Simulation summary

Within DFT-LDA, Zr2Pt2Se7Te (P3m1) (+1.5% uniaxial strain along [1-100]) is found to have a DOS within ~0.4 eV of EF of 0.291 states/eV per atom. CaLaRu2Sn2 (P4mm) was studied in r2SCAN meta-GGA (remark: without LO-TO splitting), where its highest-frequency Γ mode without LO–TO splitting equals 216 1/cm.